{"compound": "Ge₅SbTe₄", "space_group": "I4/mmm", "method": "r²SCAN+rVV10", "net spin moment [μB per atom]": 0.00}